Relaxed structures from a DFT study of Sn on In's site at the In core of the 90° Shockley partial in InP (F-43m)

They can include metastable forms and reference structures, such as a clean host or a free molecule. Learned potentials proposed many of the starting structures, and made any amorphous part.

The defect in the dipole's cell (In287P288Sn, charge +1), relaxed in r2SCAN:
576
Lattice="20.4103 -20.5032 0.021 22.9027 20.5032 -0.0398 0 0 16.707" pbc="T T T"
In 23.601 -16.65 0.017
P 11.416 -10.666 0.023
P 21.137 -7.262 0.002
P 28.302 -7.267 0
In 8.948 -6.369 0.016
In 23.547 -6.4 -0.001
In 30.701 -6.433 0.022
P 30.781 -3.867 0.008
P 37.691 -3.931 -0.002
P 8.849 -3.806 0.015
P 23.696 -3.839 -0.005
In 3.96 -2.979 0.011
In 18.935 -2.986 -0.003
In 8.177 0.43 0.037
P 36.874 2.936 -0.008
P 22.072 2.99 -0.012
In 17.377 3.902 -0.006
In 24.488 3.866 -0.015
P 17.439 6.443 0.003
P 24.598 6.422 -0.007
P 31.881 6.362 0.038
In 19.832 7.282 -0.006
In 27.019 7.267 -0.001
In 34.305 7.252 -0.007
P 12.647 9.791 -0.015
P 19.84 9.833 0.002
P 27.052 9.829 -0.006
In 15.042 10.626 0.031
In 22.236 10.694 -0.011
In 29.471 10.685 0.007
P 22.183 13.252 -0.016
P 29.439 13.25 -0.014
In 17.39 14.024 -0.005
In 24.586 14.105 -0.021
In 19.636 17.492 -0.032
P 3.55 -0.436 0.052
In 31.865 3.782 0.112
P 15.004 13.174 0.087
In 14.556 0.59 0.194
In 33.183 -3.089 0.288
P 33.931 -0.617 0.902
In 12.063 0.597 1.453
P 36.004 -0.63 1.742
P 12.753 -3.719 1.928
In 12.672 -6.301 2.03
P 30.05 -0.499 2.005
In 25.388 0.446 1.989
In 40.849 0.448 2.036
P 11.424 3.033 2.016
In 6.741 3.904 2.048
In 13.787 3.944 2.049
In 9.062 7.285 2.034
In 23.222 17.511 2.05
P 22.847 20.058 2.04
P 17.62 -17.507 2.088
In 20.029 -16.647 2.095
P 19.91 -14.094 2.092
P 27.08 -14.058 2.068
In 15.027 -13.265 2.098
In 22.314 -13.238 2.093
P 15.035 -10.686 2.094
P 22.284 -10.683 2.088
P 29.447 -10.679 2.076
In 31.858 -9.899 2.088
In 10.213 -9.762 2.115
In 17.462 -9.824 2.095
In 24.684 -9.824 2.087
P 31.843 -7.362 2.092
P 17.518 -7.257 2.099
P 24.721 -7.269 2.085
P 10.229 -7.173 2.103
In 19.945 -6.404 2.092
In 27.119 -6.423 2.084
P 27.227 -3.865 2.074
P 5.219 -3.817 2.108
P 20.1 -3.844 2.097
In 36.513 -3.143 2.101
In 22.526 -2.969 2.079
In 29.622 -3.04 2.092
In 7.64 -2.92 2.146
In 15.284 -2.929 2.057
P 15.906 -0.442 2.116
P 22.947 -0.428 2.056
In 4.776 0.436 2.131
In 18.281 0.427 2.106
P 4.383 2.979 2.072
P 18.505 2.983 2.081
P 25.708 2.993 2.061
In 35.541 3.722 2.08
In 28.162 3.826 2.071
In 20.899 3.855 2.081
P 35.505 6.319 2.069
P 21.004 6.411 2.084
P 28.242 6.394 2.081
P 13.84 6.475 2.082
In 30.675 7.241 2.131
In 16.246 7.264 2.093
In 23.404 7.281 2.083
P 16.244 9.808 2.114
P 23.435 9.84 2.081
P 30.704 9.823 2.095
In 18.635 10.662 2.092
In 25.845 10.697 2.081
P 18.584 13.214 2.093
P 25.81 13.26 2.072
In 20.97 14.085 2.075
In 28.224 14.124 2.079
P 20.836 16.642 2.057
In 34.224 -6.541 2.221
P 7.231 -0.379 2.243
P 33.031 2.885 2.25
P 34.165 -4.003 2.409
In 32.351 0.416 2.651
P 12.314 -0.421 3.844
In 28.83 0.428 4.037
In 37.084 0.427 3.99
In 11.641 -2.886 4.087
P 26.445 -0.44 4.129
P 39.566 -0.438 4.054
P 14.923 2.972 4.118
P 36.846 2.97 4.148
P 7.872 3.1 4.146
In 39.285 3.839 4.13
In 10.262 3.939 4.115
P 10.256 6.479 4.119
P 24.435 16.648 4.142
In 19.636 17.526 4.133
P 21.222 -17.519 4.181
In 23.619 -16.657 4.186
P 16.274 -14.104 4.179
P 23.503 -14.105 4.18
In 18.694 -13.246 4.179
In 25.896 -13.248 4.176
P 11.418 -10.676 4.195
P 18.676 -10.687 4.177
P 25.852 -10.699 4.175
In 28.248 -9.871 4.169
In 13.832 -9.767 4.172
In 21.089 -9.83 4.176
P 21.14 -7.272 4.174
P 28.247 -7.33 4.173
P 13.86 -7.181 4.151
In 30.66 -6.594 4.186
In 16.312 -6.365 4.182
In 23.546 -6.406 4.172
In 9.027 -6.238 4.195
P 30.64 -4.07 4.165
P 37.703 -3.904 4.203
P 16.432 -3.802 4.188
P 23.688 -3.85 4.166
P 9.062 -3.629 4.201
In 3.934 -2.992 4.186
In 18.901 -2.965 4.177
In 26.092 -2.987 4.16
P 3.537 -0.448 4.174
P 19.362 -0.434 4.233
In 1.131 0.434 4.15
In 14.712 0.402 4.19
In 21.793 0.437 4.175
P 29.355 2.948 4.182
P 22.086 2.988 4.163
In 17.313 3.832 4.161
In 24.504 3.857 4.153
P 17.408 6.39 4.179
P 24.615 6.42 4.163
P 31.877 6.354 4.243
In 19.803 7.25 4.172
In 34.307 7.239 4.163
In 12.653 7.29 4.169
In 27.033 7.281 4.165
P 12.64 9.827 4.174
P 19.827 9.806 4.176
P 27.078 9.851 4.164
In 15.05 10.614 4.21
In 22.221 10.677 4.17
In 29.5 10.732 4.175
P 22.172 13.235 4.163
P 29.507 13.315 4.159
In 17.393 14.043 4.187
In 24.573 14.092 4.158
In 31.848 3.774 4.332
P 15.025 13.153 4.263
In 8.352 0.583 4.385
In 32.926 -3.126 4.488
P 32.252 -0.636 5.127
In 10.842 0.586 5.644
P 30.173 -0.632 5.948
P 36.121 -0.503 6.135
In 40.817 0.433 6.146
In 29.583 -3.127 6.238
In 25.359 0.461 6.245
P 11.431 3.033 6.173
In 20.891 3.841 6.248
In 13.822 3.859 6.219
In 28.128 3.856 6.244
P 13.834 6.413 6.237
In 9.064 7.279 6.217
P 25.801 13.242 6.243
In 20.97 14.093 6.248
In 28.214 14.102 6.24
P 20.832 16.653 6.225
In 23.219 17.522 6.227
P 22.85 20.072 6.193
P 17.596 -17.518 6.261
In 20.012 -16.66 6.266
P 19.899 -14.103 6.27
P 27.081 -14.067 6.277
In 15.069 -13.221 6.267
In 22.306 -13.248 6.268
P 15.051 -10.654 6.256
P 22.275 -10.692 6.268
P 29.448 -10.68 6.259
In 31.852 -9.877 6.287
In 10.215 -9.765 6.282
In 17.478 -9.814 6.263
In 24.676 -9.834 6.263
P 17.53 -7.255 6.255
P 24.707 -7.28 6.264
P 31.843 -7.338 6.298
P 10.229 -7.176 6.28
In 27.108 -6.451 6.265
In 19.954 -6.404 6.26
In 12.671 -6.301 6.263
P 27.19 -3.898 6.26
P 5.199 -3.846 6.264
P 20.107 -3.848 6.253
P 12.741 -3.715 6.267
In 36.505 -3.05 6.275
In 22.531 -2.977 6.256
In 7.608 -2.924 6.266
In 15.25 -2.914 6.298
P 6.986 -0.435 6.332
P 22.953 -0.438 6.262
In 4.619 0.429 6.297
In 18.122 0.433 6.305
P 4.377 2.984 6.259
P 18.483 2.977 6.254
P 25.689 3.005 6.253
In 35.634 3.845 6.278
In 6.748 3.889 6.256
P 20.999 6.401 6.257
P 28.231 6.416 6.262
P 35.554 6.406 6.253
In 16.23 7.246 6.269
In 23.402 7.267 6.25
In 30.662 7.268 6.307
P 16.24 9.794 6.296
P 23.432 9.827 6.255
P 30.7 9.842 6.271
In 18.633 10.647 6.265
In 25.843 10.681 6.252
P 18.592 13.199 6.265
In 34.235 -6.531 6.367
P 15.658 -0.378 6.411
P 33.216 2.94 6.431
P 34.189 -3.987 6.485
In 33.842 0.464 6.821
P 10.575 -0.44 8.025
In 29.129 0.436 8.19
In 37.357 0.404 8.168
In 28.275 -9.822 8.345
P 13.894 -7.229 8.326
In 16.336 -6.398 8.348
P 16.488 -3.844 8.341
P 23.695 -3.839 8.348
In 18.934 -2.986 8.348
In 26.102 -2.96 8.342
In 11.274 -2.909 8.259
P 19.36 -0.451 8.345
P 39.743 -0.455 8.278
P 26.643 -0.433 8.259
In 21.766 0.441 8.329
P 36.874 2.936 8.345
P 7.937 2.982 8.322
P 22.071 2.99 8.342
P 29.39 2.977 8.31
P 15.002 3.108 8.333
In 10.296 3.903 8.266
In 17.38 3.902 8.347
In 24.488 3.866 8.339
In 39.286 3.854 8.323
P 10.254 6.445 8.298
P 24.598 6.421 8.346
In 12.657 7.252 8.323
In 19.833 7.283 8.348
In 34.304 7.253 8.346
P 12.647 9.791 8.338
P 27.052 9.829 8.347
In 22.236 10.694 8.343
P 29.44 13.25 8.339
P 22.182 13.252 8.338
In 17.39 14.024 8.349
In 24.586 14.104 8.332
P 24.454 16.662 8.316
In 19.636 17.492 8.322
P 21.211 -17.522 8.358
In 23.601 -16.652 8.355
P 16.276 -14.091 8.36
P 23.507 -14.096 8.358
In 18.696 -13.236 8.359
In 25.894 -13.211 8.353
P 11.416 -10.666 8.375
P 18.673 -10.676 8.357
P 25.873 -10.662 8.353
In 13.842 -9.8 8.351
In 21.087 -9.821 8.355
P 21.137 -7.262 8.355
P 28.302 -7.268 8.354
In 8.949 -6.367 8.371
In 23.546 -6.4 8.353
In 30.701 -6.434 8.375
P 30.781 -3.867 8.361
P 37.691 -3.931 8.352
P 8.852 -3.806 8.371
In 3.962 -2.98 8.358
P 3.535 -0.44 8.422
In 1.103 0.428 8.356
In 8.2 0.417 8.389
P 17.441 6.444 8.357
P 31.881 6.362 8.392
In 27.018 7.267 8.353
P 19.841 9.833 8.356
In 15.041 10.626 8.384
In 29.471 10.685 8.361
P 15.004 13.174 8.44
In 14.565 0.596 8.546
In 31.865 3.782 8.465
In 33.183 -3.089 8.641
P 33.931 -0.617 9.254
In 12.067 0.606 9.79
P 36.004 -0.63 10.095
P 12.759 -3.719 10.278
In 25.389 0.446 10.342
P 17.618 -17.507 10.442
In 20.026 -16.645 10.446
P 19.907 -14.093 10.445
P 27.085 -14.08 10.43
In 22.31 -13.236 10.442
P 15.035 -10.686 10.446
P 22.283 -10.681 10.44
P 29.445 -10.683 10.43
In 31.857 -9.902 10.44
In 17.462 -9.824 10.447
In 24.683 -9.823 10.441
P 31.842 -7.364 10.445
P 24.72 -7.269 10.439
In 19.945 -6.404 10.445
In 27.119 -6.423 10.437
In 12.676 -6.302 10.383
P 27.227 -3.865 10.428
P 20.101 -3.844 10.448
In 22.526 -2.968 10.432
In 29.622 -3.04 10.446
In 15.29 -2.936 10.409
P 30.051 -0.499 10.358
P 22.947 -0.428 10.41
In 40.84 0.448 10.391
P 4.377 2.987 10.427
P 11.426 3.04 10.356
P 18.506 2.983 10.435
P 25.708 2.994 10.415
In 35.541 3.722 10.432
In 28.162 3.826 10.425
In 6.743 3.878 10.372
In 13.791 3.947 10.396
In 20.9 3.855 10.435
P 35.505 6.319 10.421
P 21.004 6.412 10.438
P 28.242 6.394 10.434
P 13.839 6.477 10.433
In 9.062 7.282 10.376
In 16.247 7.265 10.445
In 23.405 7.282 10.437
P 23.437 9.842 10.435
P 30.705 9.824 10.449
In 18.635 10.661 10.446
In 25.847 10.7 10.434
P 18.583 13.214 10.447
P 25.813 13.264 10.425
In 20.969 14.085 10.429
In 28.229 14.13 10.429
P 20.835 16.641 10.411
In 23.221 17.51 10.402
P 22.835 20.056 10.397
In 15.027 -13.266 10.45
In 10.214 -9.765 10.469
P 17.518 -7.258 10.451
P 10.233 -7.175 10.455
P 5.227 -3.806 10.461
In 36.512 -3.144 10.455
In 7.657 -2.933 10.508
P 15.904 -0.446 10.472
In 4.748 0.449 10.495
In 18.281 0.426 10.463
In 30.675 7.241 10.485
P 16.243 9.808 10.468
In 34.223 -6.542 10.575
P 7.23 -0.368 10.63
P 33.031 2.885 10.603
P 34.164 -4.003 10.762
In 32.352 0.416 11.004
P 12.304 -0.425 12.193
In 37.08 0.427 12.344
In 11.656 -2.903 12.44
P 39.561 -0.439 12.409
In 28.83 0.428 12.39
In 10.275 3.945 12.443
P 21.219 -17.517 12.534
In 23.609 -16.644 12.537
P 16.272 -14.104 12.533
P 23.498 -14.097 12.533
In 25.894 -13.251 12.525
In 18.692 -13.245 12.532
P 11.42 -10.678 12.548
P 18.675 -10.686 12.53
P 25.853 -10.702 12.527
In 28.248 -9.872 12.522
In 13.834 -9.77 12.525
In 21.087 -9.83 12.529
P 21.139 -7.272 12.527
P 28.247 -7.332 12.527
P 13.863 -7.184 12.504
In 30.659 -6.595 12.539
In 16.315 -6.368 12.536
In 23.545 -6.404 12.524
In 9.031 -6.253 12.549
P 30.64 -4.071 12.518
P 16.436 -3.805 12.542
P 23.687 -3.848 12.519
In 3.935 -2.994 12.538
In 18.905 -2.967 12.531
In 26.092 -2.986 12.514
P 3.522 -0.451 12.528
P 26.446 -0.44 12.481
In 1.115 0.437 12.504
In 14.717 0.404 12.542
In 21.795 0.437 12.529
P 29.356 2.948 12.536
P 14.92 2.973 12.47
P 22.087 2.988 12.518
P 36.845 2.97 12.502
P 7.873 3.079 12.51
In 17.315 3.832 12.515
In 39.283 3.84 12.483
In 24.505 3.858 12.507
P 17.406 6.39 12.533
P 24.615 6.421 12.517
P 10.247 6.477 12.472
In 19.803 7.25 12.525
In 34.308 7.237 12.517
In 12.651 7.285 12.52
In 27.034 7.282 12.519
P 12.636 9.822 12.527
P 19.827 9.806 12.529
P 27.079 9.853 12.518
In 22.222 10.677 12.523
In 29.5 10.733 12.528
P 22.174 13.235 12.516
P 29.507 13.318 12.513
In 17.391 14.041 12.541
In 24.575 14.092 12.511
P 24.436 16.649 12.495
In 19.634 17.525 12.486
P 37.701 -3.906 12.557
P 9.077 -3.637 12.555
P 19.364 -0.435 12.588
P 31.878 6.353 12.596
In 15.047 10.611 12.564
P 15.023 13.15 12.617
Sn 8.406 0.589 12.727
In 31.848 3.773 12.686
In 32.925 -3.126 12.842
P 32.252 -0.637 13.48
In 11.004 0.596 14.082
P 30.174 -0.633 14.301
P 36.12 -0.503 14.49
In 40.812 0.433 14.501
P 11.415 3.064 14.529
P 22.844 20.072 14.548
P 17.595 -17.518 14.615
In 20.01 -16.658 14.622
P 19.897 -14.102 14.624
P 27.082 -14.073 14.622
In 15.069 -13.222 14.622
In 22.302 -13.245 14.624
P 15.052 -10.655 14.61
P 22.274 -10.69 14.621
P 29.447 -10.682 14.613
In 31.852 -9.879 14.641
In 10.216 -9.77 14.636
In 17.478 -9.815 14.618
In 24.673 -9.831 14.613
P 17.531 -7.256 14.61
P 24.706 -7.278 14.616
P 10.233 -7.18 14.635
In 27.107 -6.451 14.617
In 19.955 -6.404 14.615
In 12.675 -6.309 14.617
P 27.19 -3.898 14.614
P 5.207 -3.831 14.619
P 20.108 -3.849 14.609
P 12.75 -3.721 14.621
In 29.583 -3.127 14.591
In 36.504 -3.051 14.629
In 22.531 -2.977 14.61
In 7.624 -2.933 14.608
P 7.006 -0.405 14.623
P 22.955 -0.439 14.615
In 4.609 0.448 14.63
In 25.361 0.461 14.598
P 4.367 2.996 14.61
P 18.483 2.978 14.608
P 25.689 3.005 14.606
In 20.891 3.842 14.602
In 35.634 3.845 14.632
In 6.737 3.888 14.637
In 13.833 3.859 14.575
In 28.128 3.857 14.597
P 13.829 6.412 14.592
P 21 6.402 14.611
P 28.232 6.417 14.615
P 35.554 6.405 14.608
In 16.229 7.244 14.623
In 9.064 7.278 14.577
In 23.404 7.269 14.604
P 16.238 9.792 14.649
P 23.435 9.83 14.608
P 30.7 9.842 14.624
In 18.632 10.646 14.618
In 25.846 10.686 14.606
P 18.591 13.197 14.619
P 25.806 13.249 14.597
In 20.969 14.092 14.601
In 28.22 14.11 14.596
P 20.831 16.652 14.578
In 23.218 17.522 14.58
P 31.842 -7.34 14.652
In 34.234 -6.532 14.72
In 15.26 -2.916 14.653
In 18.124 0.433 14.66
In 30.662 7.267 14.66
P 34.188 -3.988 14.838
P 15.657 -0.377 14.764
P 33.216 2.94 14.785
In 33.841 0.464 15.176
P 10.552 -0.452 16.38
In 29.129 0.436 16.544
In 37.357 0.404 16.522
In 11.277 -2.931 16.608
P 39.743 -0.455 16.634
P 26.643 -0.433 16.613
P 21.211 -17.522 16.71
P 16.276 -14.091 16.715
P 23.506 -14.095 16.71
In 18.696 -13.236 16.715
In 25.891 -13.205 16.7
P 18.673 -10.676 16.712
P 25.872 -10.658 16.701
In 13.842 -9.802 16.706
In 21.087 -9.821 16.71
In 28.275 -9.821 16.699
P 13.895 -7.231 16.683
In 16.337 -6.398 16.703
P 16.488 -3.843 16.7
In 26.102 -2.96 16.695
P 19.363 -0.452 16.697
In 1.113 0.428 16.703
In 21.769 0.441 16.681
P 7.928 2.992 16.689
P 29.39 2.977 16.664
P 14.998 3.104 16.69
In 10.287 3.908 16.651
In 39.287 3.854 16.678
P 10.254 6.448 16.657
In 12.658 7.252 16.683
P 24.454 16.663 16.668
